Simulation summary

Cs2LiRuC6N6 [Fm-3m] | PBEsol+SOC | computed band gap: 0.00 eV
Ba3Sc2HfO9 [P-3m1, No. 164] | DFT (PBEsol) | D(E) averaged from about 0.4 eV below to about 0.4 eV above E_F: 0.797 states/eV per atom
CaMgPb2P4 [I-4] | r2SCAN meta-GGA | m_e*: 0.15 m_0
Ir21B6Sn2 [Fm-3m, No. 225], at 20 GPa | r2SCAN meta-GGA | atomic volume: 12.4 Å³/atom
Cr2Ru3Rh3Hg4 [Pmmm, No. 47] | SCAN+rVV10 (remark: doubtful: it includes the strain energy of another functional's geometry) | ΔH_f: 0.27 eV atom⁻¹
Ti3ZrS8 [R-3m] | rev-vdW-DF2 | ΔH_f: -1.50 eV atom⁻¹
In3Al2B3P8 [P222, No. 16], ε_biax = -1% in the (010) plane | r2SCAN meta-GGA | m_e*: 0.58 m_0
C15 PuAl2 | HSE06 hybrid DFT (remark: not the ground state; doubtful: the average over energy may be far from the value at the Fermi level itself, and can even change the other way) | D(E) averaged from about 0.2 eV below to about 0.2 eV above E_F: 0.626 states/eV per atom
GaTaO4 [Cmmm, No. 65] | DFT (PBEsol) | lowest ω_opt(Γ) (< 0 if imaginary): 91.17 cm⁻¹ | average high-frequency dielectric constant: 5.150 | isotropically averaged refractive index n(λ → ∞): 2.269
C2H6Cd [P2_1/c, No. 14], at 2 GPa | r²SCAN+D3(BJ) | lattice constant a: 6.682 Å | b lattice parameter: 7.307 Å | c lattice constant: 7.171 Å | ρ_calc: 2.999 g/cm³ | average distance from each atom to its closest neighbor: 1.204 Å | min. H–1NN distance: 1.087 Å
BaCuSn3 [I4mm, No. 107] | SevenNet-l3i5 (machine-learned potential) | C44: 9.30 GPa | VRH Poisson's ratio: 0.397 | polycrystalline longitudinal elastic wave velocity v_l: 2.874 km s⁻¹ | polycrystalline transverse sound velocity: 1.187 km s⁻¹ | θ_D from elastic constants: 132.4 K
Ta4N5 [I4/m, No. 87] | SevenNet-l3i5 (machine-learned potential) | atomic volume: 11.4 Å³/atom
Hg5S4Te [I-4, No. 82] | WC (remark: doubtful: it includes the strain energy of another functional's geometry) | ΔH_f: -0.14 eV atom⁻¹
PdO2F5 [P1] | optB88-vdW | D(E) averaged from about 0.2 eV below to about 0.2 eV above E_F: 0.680 states/eV per atom
Ti2Ru7 [Fmmm], +0.5% uniaxial strain along [001] | DFT (PBEsol) | atomic volume: 14.4 Å³/atom
Hf2CrRh [P4/mmm, No. 123], fixed Ti2CrRh cell | DFT (PBEsol) | computed band gap: 0.00 eV